DFT results

| compound | system | functional | remark | reaction energy (each species adsorbed separately) [eV] |
|---|---|---|---|---|
| MoN(PF3)* → MoN* + PF3* on the Mo/N-terminated β-Mo2N(001) surface | - | rev-vdW-DF2 | this method puts whole depositions too far uphill; a ligand is bound by another atom than usual | 0.09 |
| reaction TiF4* + Si* → TiF3* + SiF* on Si/Ti-terminated C54-TiSi2(131) (axes a < b < c) | - | optB88-vdW//rev-vdW-DF2 | this method puts whole depositions too far uphill | 0.04 |
| cleavage of CH3CH2C* into CH3CHC* + H* on a D0₂₃ ZrAl3(110) slab terminated by Al | - | optB88-vdW//rev-vdW-DF2 | not checked against measurements | 0.05 |
| surface reaction SiH2Cl2* → SiH2Cl* + Cl* on silicon-terminated NbSi2(10-12) precovered with 7.8 CH3/nm² | 1.53 nm² cell | optB88-vdW//rev-vdW-DF2 | not checked against measurements; the surface itself rearranges; it may split as it lands; the layer rearranges into a higher form than its reference, and a lower one may exist; may include a further rebuilding of the surface | -0.10 |